First-principles data

crystal & space group & method & result \\
\hline
YSc2InC & P4/mmm & PET-OMAD-S (machine-learned potential) & shear modulus (Hill average) 75.27 GPa; Young's modulus (Hill average) 177.3 GPa; elastic constant C11 196.1 GPa; elastic constant C12 56.02 GPa; elastic constant C13 28.50 GPa; elastic constant C33 207.5 GPa \\
RbLiPbCl6 & P312 & PET-MAD-S 1.6 (machine-learned potential) & shear modulus (Hill average) 7.02 GPa; Young's modulus (Hill average) 18.00 GPa; elastic constant C11 27.60 GPa; elastic constant C12 10.21 GPa; elastic constant C13 8.53 GPa; elastic constant C33 17.44 GPa \\
Ba6Sc3AlO12 & Amm2 & rigid-ion Morse (force field) & shear modulus (Hill average) 28.02 GPa; Young's modulus (Hill average) 76.68 GPa; highest zone-centre vibration of the computed cell 812.1 cm⁻¹; energy of mixing from Ba3Al2O6 and Ba3Sc2O6 in the I4/mmm structure 4.706 meV/atom; Poisson's ratio (Hill average) 0.368; longitudinal speed of sound in a polycrystal 4.972 km/s \\
hafnium iron germanide HfFeGe & I4/mmm & SevenNet-0 (machine-learned potential) & shear modulus (Hill average) 44.10 GPa; Young's modulus (Hill average) 121.0 GPa; elastic constant C11 189.2 GPa; elastic constant C12 156.1 GPa; elastic constant C13 124.8 GPa; elastic constant C33 230.2 GPa \\
Al$_{2}$Co$_{8}$Mn$_{4}$SiSn & C2/m & MACE-MPA-0 (machine-learned potential) & shear modulus (Hill average) 91.20 GPa; Young's modulus (Hill average) 233.5 GPa; highest zone-centre vibration of the computed cell 342.1 cm⁻¹; energy of mixing from Mn2Co4AlSn and Mn2Co4AlSi in the R-3m structure 4.739 meV/atom; Poisson's ratio (Hill average) 0.280; longitudinal speed of sound in a polycrystal 6.209 km/s \\
NbW3Mo6 & P21/m & SevenNet-l3i5 (machine-learned potential) & shear modulus (Hill average) 52.29 GPa; Young's modulus (Hill average) 147.0 GPa; Poisson's ratio (Hill average) 0.406; longitudinal speed of sound in a polycrystal 5.129 km/s; transverse speed of sound in a polycrystal 2.043 km/s; elastic Debye temperature 272.5 K \\
Zr-Co-Cu compound Zr$_{3}$Co$_{2}$Cu & P4/mmm & EAM (force field) & shear modulus (Hill average) 43.31 GPa; Young's modulus (Hill average) 116.6 GPa; elastic constant C11 151.8 GPa; elastic constant C12 113.1 GPa; elastic constant C13 113.1 GPa; elastic constant C33 151.1 GPa \\
lanthanum molybdenum nitride LaMoN$_{2}$ & P4/mmm & PET-OMAD-S (machine-learned potential) & shear modulus (Hill average) 88.48 GPa; Young's modulus (Hill average) 221.8 GPa; Poisson's ratio (Hill average) 0.253; longitudinal speed of sound in a polycrystal 5.900 km/s; transverse speed of sound in a polycrystal 3.391 km/s; elastic Debye temperature 463.2 K \\
hafnium tantalum aluminum carbide Hf$_{2}$Ta$_{2}$AlC$_{3}$ & P6$_{3}$/mmc & PET-OMAD-S (machine-learned potential) & shear modulus (Hill average) 136.3 GPa; Young's modulus (Hill average) 332.9 GPa; elastic constant C11 362.7 GPa; elastic constant C12 104.5 GPa; elastic constant C13 127.3 GPa; elastic constant C33 345.9 GPa \\
cesium mercury tin sulfide Cs$_{2}$Hg$_{3}$Sn$_{2}$S$_{8}$ & P$\bar{1}$ & HSE & shear modulus (Hill average) 4.62 GPa; Young's modulus (Hill average) 11.87 GPa; Poisson's ratio (Hill average) 0.284; longitudinal speed of sound in a polycrystal 1.806 km/s; transverse speed of sound in a polycrystal 0.992 km/s; elastic Debye temperature 103.6 K \\
Fe-Ag-Pd-Cu compound FeAg$_{5}$PdCu$_{2}$ & Fmm2 & EAM (force field) & shear modulus (Hill average) 38.40 GPa; Young's modulus (Hill average) 103.9 GPa; highest zone-centre vibration of the computed cell 203.8 cm⁻¹; energy of mixing from FePd6Cu2 and FeAg6Cu2 in the Fmmm structure 21.49 meV/atom; Poisson's ratio (Hill average) 0.353; longitudinal speed of sound in a polycrystal 4.113 km/s \\
Ni3Ag6InSb & Cm & PET-OMat-S (machine-learned potential) & shear modulus (Hill average) 24.13 GPa; Young's modulus (Hill average) 67.12 GPa; highest zone-centre vibration of the computed cell 182.0 cm⁻¹; Poisson's ratio (Hill average) 0.391; longitudinal speed of sound in a polycrystal 3.736 km/s; transverse speed of sound in a polycrystal 1.582 km/s \\
Ti-Pt-Au compound TiPtAu & P4/nmm & PET-OMat-S (machine-learned potential) & shear modulus (Hill average) 57.85 GPa; Young's modulus (Hill average) 155.7 GPa; elastic constant C11 206.3 GPa; elastic constant C12 173.3 GPa; elastic constant C13 119.6 GPa; elastic constant C33 275.9 GPa \\
KNa2YCl6 & R-3 & GGA-PBEsol & shear modulus (Hill average) 8.26 GPa; Young's modulus (Hill average) 21.71 GPa; elastic constant C11 27.69 GPa; elastic constant C12 13.06 GPa; elastic constant C13 15.62 GPa; elastic constant C33 32.77 GPa \\
NiAuSn6 & C2/m & MACE-MPA-0 (machine-learned potential) & shear modulus (Hill average) 11.04 GPa; Young's modulus (Hill average) 31.03 GPa; Poisson's ratio (Hill average) 0.405; longitudinal speed of sound in a polycrystal 3.038 km/s; transverse speed of sound in a polycrystal 1.212 km/s; elastic Debye temperature 136.7 K \\
SnPb2CdS4 & P4/mmm & PET-MAD-S 1.6 (machine-learned potential) & shear modulus (Hill average) 28.46 GPa; Young's modulus (Hill average) 73.72 GPa; highest zone-centre vibration of the computed cell 151.3 cm⁻¹; Poisson's ratio (Hill average) 0.295; longitudinal speed of sound in a polycrystal 3.885 km/s; transverse speed of sound in a polycrystal 2.095 km/s \\
cesium copper gold iodide Cs$_{2}$CuAuI$_{6}$ & I4/mmm & PET-OMat-S+D3(BJ) (machine-learned potential) & shear modulus (Hill average) 6.03 GPa; Young's modulus (Hill average) 15.64 GPa; elastic constant C11 23.11 GPa; elastic constant C12 13.32 GPa; elastic constant C13 4.16 GPa; elastic constant C33 26.98 GPa \\
rubidium palladium hydride Rb$_{2}$PdH$_{4}$ & P4$_{2}$/mnm & GGA-PBEsol & shear modulus (Hill average) 6.68 GPa; Young's modulus (Hill average) 17.43 GPa; elastic constant C11 25.85 GPa; elastic constant C12 11.55 GPa; elastic constant C13 9.40 GPa; elastic constant C33 21.84 GPa \\
Ir-In compound IrIn$_{2}$ & I4/mcm & PET-OMat-S (machine-learned potential) & shear modulus (Hill average) 41.13 GPa; Young's modulus (Hill average) 106.7 GPa; elastic constant C11 126.5 GPa; elastic constant C12 78.44 GPa; elastic constant C13 45.66 GPa; elastic constant C33 197.7 GPa \\
calcium palladium germanide Ca$_{6}$Pd$_{2}$Ge & P$\bar{6}$2m & MACE-MPA-0 (machine-learned potential) & shear modulus (Hill average) 15.84 GPa; Young's modulus (Hill average) 41.25 GPa; elastic constant C11 51.76 GPa; elastic constant C12 30.00 GPa; elastic constant C13 26.58 GPa; elastic constant C33 45.03 GPa \\
scandium zinc oxide Sc$_{2}$Zn$_{2}$O$_{5}$ & P$\bar{3}$m1 & SevenNet-l3i5 (machine-learned potential) & shear modulus (Hill average) 26.44 GPa; Young's modulus (Hill average) 71.35 GPa; elastic constant C11 222.0 GPa; elastic constant C12 128.7 GPa; elastic constant C13 21.57 GPa; elastic constant C33 75.56 GPa \\
VPd2Zn & P4/mmm & SevenNet-l3i5 (machine-learned potential) & shear modulus (Hill average) 39.00 GPa; Young's modulus (Hill average) 105.8 GPa; elastic constant C11 228.0 GPa; elastic constant C12 89.83 GPa; elastic constant C13 93.62 GPa; elastic constant C33 131.9 GPa \\
Co-Pt-Mn compound Co$_{2}$Pt$_{3}$Mn$_{4}$ & C2/m & MACE-MPA-0 (machine-learned potential) & shear modulus (Hill average) 69.65 GPa; Young's modulus (Hill average) 178.8 GPa; highest zone-centre vibration of the computed cell 211.9 cm⁻¹; Poisson's ratio (Hill average) 0.283; longitudinal speed of sound in a polycrystal 4.319 km/s; transverse speed of sound in a polycrystal 2.375 km/s \\
MgS2C2O6F6 & R-3 & SevenNet-l3i5+D3(BJ) (machine-learned potential) & shear modulus (Hill average) 10.26 GPa; Young's modulus (Hill average) 24.77 GPa; elastic constant C11 33.58 GPa; elastic constant C12 -0.52 GPa; elastic constant C13 7.15 GPa; elastic constant C33 32.95 GPa \\